Computed values

Pd2AgSn2 (space group P3m1) by PET-OMat-S (machine-learned potential) => lowest optical phonon frequency at Γ (imaginary shown as negative) 73.68 cm^-1
trigonal MgCdZnO3 (space group P3m1, No. 156) by DFT (PBEsol) => lowest optical phonon frequency at Γ (imaginary shown as negative) 46.61 cm^-1
rhombohedral CdSnS3 (space group R-3, No. 148) by MACE-MPA-0 (machine-learned potential) => lowest optical phonon frequency at Γ (imaginary shown as negative) 42.92 cm^-1
tetragonal CoAl2 (space group I4/mmm, No. 139) by DFT (PBEsol) => lowest optical phonon frequency at Γ (imaginary shown as negative) 232.9 cm^-1
tetragonal Zn2C (space group P4_2/mnm, No. 136) by PET-MAD-S 1.6 (machine-learned potential) => lowest optical phonon frequency at Γ (imaginary shown as negative) 83.31 cm^-1
monoclinic CaH4CdO4 (space group P2/m, No. 10) by PBE+D3(BJ) => lowest optical phonon frequency at Γ (imaginary shown as negative) 96.48 cm^-1, average ε∞ 3.083
CuCrTe2 (space group P-4m2) by rev-vdW-DF2 => lowest optical phonon frequency at Γ (imaginary shown as negative) 71.45 cm^-1
MnReGe2 (space group P21) by SevenNet-l3i5 (machine-learned potential) => lowest optical phonon frequency at Γ (imaginary shown as negative) 65.85 cm^-1
half-Heusler TiNiSi by DFT (PBE) => lowest optical phonon frequency at Γ (imaginary shown as negative) 292.8 cm^-1
Hf2Sn2S3Se5 (space group Cm) by PET-OMat-S+D3(BJ) (machine-learned potential) => lowest optical phonon frequency at Γ (imaginary shown as negative) 36.91 cm^-1
monoclinic ordered Ga0.25Al0.75As0.75Sb0.25 (space group Cm, No. 8) by PET-OMAD-S (machine-learned potential) => lowest optical phonon frequency at Γ (imaginary shown as negative) 54.81 cm^-1
orthorhombic YPb2TaO6 (space group Amm2, No. 38) by DFT (PBE) => lowest optical phonon frequency at Γ (imaginary shown as negative) 44.85 cm^-1
trigonal TaMoN2 (space group P-3m1, No. 164) by SevenNet-l3i5 (machine-learned potential) => lowest optical phonon frequency at Γ (imaginary shown as negative) 39.41 cm^-1
tetragonal KLaTi2O6 (space group I-42m, No. 121) by MACE-MPA-0 (machine-learned potential) => lowest optical phonon frequency at Γ (imaginary shown as negative) -108.4 cm^-1
monoclinic FeNiS4 (space group P2/m, No. 10) by DFT-LDA => lowest optical phonon frequency at Γ (imaginary shown as negative) 162.8 cm^-1
orthorhombic CoCuGeSi (space group Pmc2_1, No. 26) by DFT (PBEsol) => lowest optical phonon frequency at Γ (imaginary shown as negative) 124.7 cm^-1
orthorhombic ordered Sc0.6Al0.4N (space group Immm, No. 71) by DFT (PBE) => lowest optical phonon frequency at Γ (imaginary shown as negative) 71.98 cm^-1
tetragonal FeCoPd (space group I4mm, No. 107) by DFT (PBEsol) => lowest optical phonon frequency at Γ (imaginary shown as negative) 70.06 cm^-1
rhombohedral ordered In0.5Ga0.5S0.5Se0.5 (space group R3m, No. 160) by PBE+D3(BJ) => lowest optical phonon frequency at Γ (imaginary shown as negative) 49.87 cm^-1
tetragonal K5Ca2Bi3 (space group I4/mmm, No. 139) by DFT (PBE) => lowest optical phonon frequency at Γ (imaginary shown as negative) 30.15 cm^-1
rhombohedral PbSiGe2 (space group R3m, No. 160) by PET-MAD-S 1.6 (machine-learned potential) => lowest optical phonon frequency at Γ (imaginary shown as negative) 48.20 cm^-1
tetragonal silver indium diselenide (space group P4/nmm, No. 129) by DFT (PBEsol) => lowest optical phonon frequency at Γ (imaginary shown as negative) 27.22 cm^-1
HFeSe2 (space group Pnma) by SevenNet-0 (machine-learned potential) => lowest optical phonon frequency at Γ (imaginary shown as negative) 48.06 cm^-1
trigonal TiMoN2 (space group P-3m1, No. 164) by SevenNet-l3i5 (machine-learned potential) => lowest optical phonon frequency at Γ (imaginary shown as negative) -146.3 cm^-1
orthorhombic TiTaAl4 (space group Amm2, No. 38) by PET-OMAD-S (machine-learned potential) => lowest optical phonon frequency at Γ (imaginary shown as negative) 164.7 cm^-1
BaCoNiAs2 (space group I-4m2) by PET-OMat-S (machine-learned potential) => lowest optical phonon frequency at Γ (imaginary shown as negative) 83.11 cm^-1
rhombohedral Cs2HF (space group R-3m, No. 166) by DFT (PBEsol) => lowest optical phonon frequency at Γ (imaginary shown as negative) 41.88 cm^-1, average ε∞ 2.781, n∞ (orientational average) 1.668, Δn (ne − no) 0.000
trigonal NiCdZnSn (space group P3m1, No. 156) by DFT (PBEsol) => lowest optical phonon frequency at Γ (imaginary shown as negative) 98.59 cm^-1
monoclinic ordered PbS0.5Se0.25Te0.25 (space group C2/m, No. 12) by DFT (PBEsol) => lowest optical phonon frequency at Γ (imaginary shown as negative) 35.18 cm^-1
orthorhombic ZrTa4C5 (space group Immm, No. 71) by PET-OMAD-S (machine-learned potential) => lowest optical phonon frequency at Γ (imaginary shown as negative) 85.23 cm^-1
trigonal zinc silicon nitride (space group P3m1, No. 156) by PET-MAD-S 1.6 (machine-learned potential) => lowest optical phonon frequency at Γ (imaginary shown as negative) 180.6 cm^-1
trigonal CaAl2PbSi (space group P3m1, No. 156) by DFT (PBE) => lowest optical phonon frequency at Γ (imaginary shown as negative) 62.19 cm^-1